formula & symmetry & theory & superconducting temperature by anisotropic Eliashberg theory [K] \\
\hline
Al$_{2}$CuTi & P4/mmm & anisotropic Eliashberg theory in PBEsol & 0.0 \\
La$_{3}$PdPt$_{2}$Sn$_{3}$ & P-62m & anisotropic Eliashberg theory in PBEsol & 0.0 \\
BaGe$_{3}$Pt & I4mm & anisotropic Eliashberg theory in PBEsol & 0.0 \\
As$_{2}$PRu$_{3}$Zr$_{3}$ & P-62m & anisotropic Eliashberg theory in PBEsol & 10.4 \\
Ag$_{3}$Na$_{2}$Pt & R-3m & anisotropic Eliashberg theory in PBEsol & 0.0 \\
H$_{3}$NaPd & Pm-3m & anisotropic Eliashberg theory in PBEsol & 0.0 \\
Mg$_{2}$PtSr & Cmcm & anisotropic Eliashberg theory in PBEsol & 0.0 \\
ordered K$_{0.5}$Na$_{0.5}$ & P6$_{3}$/mmc & anisotropic Eliashberg theory in PBEsol & 0.0 \\